DFT results

Task: estimate the transition-state theory on r²SCAN+rVV10 result for the reaction Zn-O + CH3OH → Zn-OCH3 + H-O of one molecule with one Zn-O bond in amorphous-phase Zn₂SiO₄ (attack at Zn in 4-fold O coordination, breaking a typical 2.11 Å bond to O, which has 1 Si and 3 Zn nearest neighbors and bond angles of 83°, 85° and 125° with that bond) (remark: not checked against measurements; a learned potential made the glass; other bonds change too; includes the molecule's move from another atom, where it may react more easily; a higher saddle may lie on the way; no tunnelling or back reaction).
Answer: log10 prefactor (s⁻¹, incl. ZPE term, 25 °C) 14.6 and log10 prefactor (s⁻¹, incl. ZPE term, 400 °C) 13.6

Q: What does rev-vdW-DF2 give for MoCl₄* → MoCl₃* + Cl* on Mo(321) precovered with 16.2 B/nm² (A = 1.11 nm²) (remark: this method missed its lab check on clean surfaces' barriers; the search may have missed a lower arrangement of the layer)?
A: The energy of the activated complex relative to the reactant in the gas phase is -3.73 eV and the ETS(covered) − ETS(clean), both relative to the gas phase is 2.17 eV.

Q: What does ωB97X-D3(BJ) give for the gas-phase reaction Zr(N(CH₃)₂)4 + HI → Zr(N(CH₃)₂)3I + HN(CH₃)₂?
A: The entropy of reaction at 298 K and 1 bar is 8.2 J/(mol K) and the ZPE contribution to the enthalpy of reaction is 21.3 kJ/mol.

Task: estimate the RPBE//rev-vdW-DF2 result for the reaction CH3* → CH2* + H* on Si-terminated MnP-type RhSi(011) (axes b < a < c) precovered with 8.8 CH3 per nm² (A = 1.58 nm²) (remark: the layer has a lower arrangement that the search missed; counts from the reactant's rearranged layer; the search may have missed a lower arrangement of the layer).
Answer: ETS(covered) − ETS(clean), both relative to the gas phase 1.08 eV

Task: estimate the rev-vdW-DF2 result for an ordered monolayer of the phosphonic acid C18H39O3P (R-PO(OH)2 → RPO3H* + ½ H2, R = octadecyl) on clean ZrN(100) (3.82 molecules per square nanometre, with 2 in the computational cell).
Answer: number of gauche defects in the tails 0 per cell, average number of bonds to the surface 2 per molecule and average adsorbate–substrate bond length d(O–Zr) 2.21 Å

Q: What does r²SCAN on r²SCAN+rVV10 geometries give for a C atom (in C16H41N4Ta; bonded to N and 3 C) of reacted Ta(NtBu)(NEt2)3 (turned into C16H41N4Ta (with H2 from the slab, on O)) on amorphous Al₂O₃ with a surface OH density of 7.2 nm⁻² (adsorbate coverage of 0.45 per nm²) (remark: one small patch, and a learned potential made the glass; the surface is metastable, as it has a lower form; other products may be lower)?
A: The atoms-in-molecules (AIM) charge on C in the ground state is 0.47 e, the atoms-in-molecules (AIM) charge on C with the core vacancy present and its charge counted is -0.67 e and the ΔN_Bader of the adsorbate (core-hole state minus ground state, overestimates charge transfer) is 0.12.

Q: What does TASK on r²SCAN+rVV10 geometries give for a short-circuited TiN(111)/ZrO₂(001)/TiN(111) capacitor with a polar Pca2_1 film and Ti-terminated electrodes (8 cation planes thick, rock-salt TiN strained to fit the film, abrupt single-domain model, polarization counted from cubic fluorite, with 1/2 O removed and 1/2 N added for each outermost cation at its top interface) (remark: not checked against measurements; a band edge is near the Fermi level in r2SCAN+rVV10, so carriers may spill into the film; electrons in the film probably pin an interface's barrier)?
A: The ferroelectric modulation of the two-interface mean electron barrier (P↑ minus P↓) is -0.14 eV.

Q: What does r2SCAN meta-GGA give for Co_Al at the Σ3 (112)[1-10] STGB in L1₂ Al₃Sc (segregant areal density 1.22 nm^-2)?
A: The min. Co-Al interatomic distance, d_min is 2.53 Å, the min. Co-Sc interatomic distance, d_min is 2.70 Å, the Bader partial charge on the Co solute is -1.49 e and the dilation normal to the GB plane relative to the clean GB is -0.05 Å.